DFT results

| formula | symmetry | case | functional | remark | result |
|---|---|---|---|---|---|
| InGaZnO4 (amorphous, quench rate = 3 K/ps) | - | O atom (bonded to 1 In, 1 Ga and 1 Zn; 3.08 Å from the defect) at an O vacancy holding two H (charge 0; as two H on metals; the missing O was bonded to 2 In and 1 Zn; nearest metals In at 2.0 Å, In at 2.1 Å, Zn at 2.2 Å, Ga at 2.9 Å and Zn at 3.3 Å) | DFT (r2SCAN) | such values missed their lab check; a learned potential made the glass | ¹⁷O quadrupole coupling constant (C_Q) -3.21 MHz; electric-field-gradient (EFG) asymmetry η 0.71 |
| alpha-quartz SiO2 | P3221, no. 154 | oxygen vacancy complexed with substitutional phosphorus on the silicon site, net spin 0 μB at charge +3 and 1 μB at charge +2, in a metastable form at charge +2 | HISS | it has rearranged away from the named sites; the pair isn't bound at some charges; an unsure charge correction; such values missed their lab check | emission linewidth at 0 K for hole capture by the +2 charge state 0.74 eV |